Computed values

CaCo2Ni2 (I4/mmm), (103) surface; DFT-r2SCAN; E_surf: 1.26 J/m²